| formula | space group | functional | result |
|---|---|---|---|
| monoclinic NiSe2Zr | P2/m | r²SCAN | mean net atomic charge of Ni from Bader analysis 0.14 e; mean net atomic charge of Zr from Bader analysis 1.84 e; mean net atomic charge of Se from Bader analysis -0.99 e |
| tetragonal CoCu2Pt9 | P4/mmm | r²SCAN | mean net atomic charge of Co from Bader analysis 0.81 e; mean net atomic charge of Pt from Bader analysis -0.20 e; mean net atomic charge of Cu from Bader analysis 0.50 e |
| InTiSbO6 | P-31c | r²SCAN | mean net atomic charge of In from Bader analysis 2.07 e; mean net atomic charge of Ti from Bader analysis 2.36 e; mean net atomic charge of Sb from Bader analysis 3.08 e; mean net atomic charge of O from Bader analysis -1.25 e |
| trigonal ordered Cs0.5Na0.5BCl4 | P-3 | r2SCAN+rVV10 | mean net atomic charge of Cs from Bader analysis 0.88 e; mean net atomic charge of Na from Bader analysis 0.89 e; mean net atomic charge of B from Bader analysis 2.04 e; mean net atomic charge of Cl from Bader analysis -0.73 e |
| UOIBr2 | C2/m | r2SCAN+rVV10 | mean net atomic charge of U from Bader analysis 2.47 e; mean net atomic charge of O from Bader analysis -1.16 e; mean net atomic charge of I from Bader analysis -0.33 e; mean net atomic charge of Br from Bader analysis -0.49 e |
| Zn2MnAl3S8 | R-3m | r²SCAN | mean net atomic charge of Zn from Bader analysis 0.98 e; mean net atomic charge of Mn from Bader analysis 1.36 e; mean net atomic charge of Al from Bader analysis 2.38 e; mean net atomic charge of S from Bader analysis -1.31 e |
| monoclinic B3I3O13Pb10 | Cc | r²SCAN | mean net atomic charge of Pb from Bader analysis 1.32 e; mean net atomic charge of B from Bader analysis 2.40 e; mean net atomic charge of O from Bader analysis -1.42 e; mean net atomic charge of I from Bader analysis -0.65 e |
| monoclinic Hg2Rb2STe2 | C2/m | r2SCAN+rVV10 | mean net atomic charge of Rb from Bader analysis 0.81 e; mean net atomic charge of Hg from Bader analysis 0.25 e; mean net atomic charge of Te from Bader analysis -0.56 e; mean net atomic charge of S from Bader analysis -1.00 e |
| monoclinic HfMgO6Y2 | P21/c | r²SCAN | mean net atomic charge of Y from Bader analysis 2.22 e; mean net atomic charge of Mg from Bader analysis 1.76 e; mean net atomic charge of Hf from Bader analysis 2.64 e; mean net atomic charge of O from Bader analysis -1.47 e |
| hexagonal AuInNd | P-62m | r²SCAN | mean net atomic charge of Nd from Bader analysis 1.55 e; mean net atomic charge of Au from Bader analysis -1.52 e; mean net atomic charge of In from Bader analysis -0.03 e |
| orthorhombic Ni5Pt6Zn | Cmmm | r²SCAN | mean net atomic charge of Ni from Bader analysis 0.43 e; mean net atomic charge of Pt from Bader analysis -0.47 e; mean net atomic charge of Zn from Bader analysis 0.68 e |
| monoclinic Ag4La3Zn2 | C2/m | r²SCAN | mean net atomic charge of La from Bader analysis 1.42 e; mean net atomic charge of Ag from Bader analysis -0.86 e; mean net atomic charge of Zn from Bader analysis -0.42 e |
| hexagonal B2Eu3Ni13 | P6/mmm | r²SCAN | mean net atomic charge of Eu from Bader analysis 1.32 e; mean net atomic charge of Ni from Bader analysis -0.26 e; mean net atomic charge of B from Bader analysis -0.31 e |
| monoclinic CuF5Y | C2/c | r2SCAN+U | mean net atomic charge of Y from Bader analysis 2.42 e; mean net atomic charge of Cu from Bader analysis 1.48 e; mean net atomic charge of F from Bader analysis -0.78 e |
| triclinic Li2VF5·H2O | P-1 | r2SCAN+U | mean net atomic charge of Li from Bader analysis 0.92 e; mean net atomic charge of V from Bader analysis 2.11 e; mean net atomic charge of O from Bader analysis -1.27 e; mean net atomic charge of H from Bader analysis 0.66 e; mean net atomic charge of F from Bader analysis -0.80 e |
| CaTi2O5 | Cmcm | r²SCAN | mean net atomic charge of Ca from Bader analysis 1.57 e; mean net atomic charge of Ti from Bader analysis 2.32 e; mean net atomic charge of O from Bader analysis -1.24 e |
| C7H6N2O5 | Cc | r2SCAN+rVV10 | mean net atomic charge of C from Bader analysis 0.24 e; mean net atomic charge of H from Bader analysis 0.10 e; mean net atomic charge of O from Bader analysis -0.62 e; mean net atomic charge of N from Bader analysis 0.38 e |
| rhombohedral Al2CoCr3S8 | R3m | r²SCAN | mean net atomic charge of Co from Bader analysis 0.76 e; mean net atomic charge of Al from Bader analysis 2.35 e; mean net atomic charge of Cr from Bader analysis 1.40 e; mean net atomic charge of S from Bader analysis -1.21 e |
| tetragonal Ba2IrO6Pd | I4/m | r²SCAN | mean net atomic charge of Ba from Bader analysis 1.61 e; mean net atomic charge of Pd from Bader analysis 0.99 e; mean net atomic charge of Ir from Bader analysis 2.19 e; mean net atomic charge of O from Bader analysis -1.07 e |
| Fe5Co2 | P-1 | r²SCAN | mean net atomic charge of Fe from Bader analysis 0.07 e; mean net atomic charge of Co from Bader analysis -0.16 e |
| hexagonal ClHOSr | P63mc | r²SCAN | mean net atomic charge of Sr from Bader analysis 1.64 e; mean net atomic charge of O from Bader analysis -1.37 e; mean net atomic charge of H from Bader analysis 0.56 e; mean net atomic charge of Cl from Bader analysis -0.83 e |
| orthorhombic Ba4Ga3Rh | Pmm2 | r²SCAN | mean net atomic charge of Ba from Bader analysis 1.07 e; mean net atomic charge of Rh from Bader analysis -1.48 e; mean net atomic charge of Ga from Bader analysis -0.93 e |
| TaMnSi | Amm2 | r²SCAN | mean net atomic charge of Ta from Bader analysis 1.05 e; mean net atomic charge of Mn from Bader analysis 0.13 e; mean net atomic charge of Si from Bader analysis -1.18 e |
| rhombohedral Cs3NpPu3Te8 | R-3m | r2SCAN+rVV10 | mean net atomic charge of Cs from Bader analysis 0.77 e; mean net atomic charge of Np from Bader analysis 1.72 e; mean net atomic charge of Pu from Bader analysis 1.62 e; mean net atomic charge of Te from Bader analysis -1.11 e |